Calculated properties

We ran PBE on ordered Sc0.5Al0.5N [No. 156] and found that its hole mass (harmonic mean over directions) is 3.048 m_e.